triclinic Ni6CoMn8O23F in P1, No. 1 / a learned potential, Reuss's bound at 300 K, on a structure that the potential relaxed and DFT didn't / MLFF Reuss bound on the bulk modulus at T = 300 K: 200.5 GPa
MgIr2Zn5 in P4/mmm / a learned potential, Reuss's bound at 300 K, on a structure that the potential relaxed and DFT didn't / MLFF Reuss bound on the bulk modulus at T = 300 K: 133.2 GPa
orthorhombic LaPdCu2 in Pmma, No. 51 / a learned potential, Reuss's bound at 300 K, on a structure that the potential relaxed and DFT didn't / MLFF Reuss bound on the bulk modulus at T = 300 K: 92.5 GPa
orthorhombic beryllium silicon nitride / a learned potential, Reuss's bound at 300 K, on a structure that the potential relaxed and DFT didn't / MLFF Reuss bound on the bulk modulus at T = 300 K: 230.2 GPa
Ti4ON4 in I4/m / a learned potential, Reuss's bound at 300 K, on a structure that the potential relaxed and DFT didn't / MLFF Reuss bound on the bulk modulus at T = 300 K: 244.8 GPa
tetragonal Ni11Ir in P4/mmm, No. 123 / a learned potential, Reuss's bound at 300 K, on a structure that the potential relaxed and DFT didn't / MLFF Reuss bound on the bulk modulus at T = 300 K: 195.9 GPa